First-principles data

Formula; Symmetry; Case; Theory; Remark; Energy of defect formation with the Fermi level at the gap centre [eV]
PdSeO3 (palladium selenite); P21/m; nitrogen substituting for oxygen (NO), defect on 2e at 0.29, 0.25, 0.94, at the chemical potentials of the phases the host would decompose to; r2SCAN+rVV10 with HSE06 band edges; -; 2.87
Ba2Si3O8 (dibarium trisilicate); P21/c; fluorine substituting for oxygen (FO), crystallographic site 4e at (0.23, 0.23, 0.48), synthesis conditions most favoring the defect; r2SCAN with HSE06 band edges; -; -0.03
BeCd3S4; P-43m; nitrogen substituting for sulfur (NS), growth conditions most conducive to defect formation; r2SCAN with HSE06 band edges; further charges may be stable; 2.88
KH4F5; I41/a; lithium interstitial (Li(i)), growth conditions most conducive to defect formation; r2SCAN with HSE06 band edges; further charges may be stable; 0.95
Zn2SrBaO2Se2; P3m1; barium vacancy defect (VBa), growth conditions most conducive to defect formation; r2SCAN with HSE06 band edges; -; 2.03
WSeS (tungsten sulfoselenide); P-3m1; niobium substituting for tungsten (NbW), growth conditions most conducive to defect formation; r2SCAN+rVV10 with HSE06 band edges; -; -0.26
AlInN2; I-42d; silicon substituting for aluminum (SiAl), at the chemical potentials of the host's decomposition phases; r2SCAN with HSE06 band edges; -; -1.00
Sr4SbAsO; I4mm; hydrogen interstitial (H(i)), growth conditions most conducive to defect formation; r2SCAN+rVV10 with HSE06 band edges; -; 1.15
SnCdAg2Se3S; Cm; indium substituting for cadmium (InCd), growth conditions most conducive to defect formation; r2SCAN+rVV10 with HSE06 band edges; -; 0.31
TaRhSr4O8; Cmmm; rhodium-on-tantalum antisite defect (RhTa), growth conditions most conducive to defect formation; r2SCAN with HSE06 band edges; further charges may be stable; -0.78
DyPSe3S; P-1; fluorine substituting for sulfur (FS), growth conditions most conducive to defect formation; r2SCAN+rVV10 with HSE06 band edges; -; 1.49
Na5Nd4Si4O16F; I-4; Cl on O's site, site 8g at 0.11 0.38 0.03, in the growth that favours it most; r2SCAN with HSE06 band edges; -; 1.13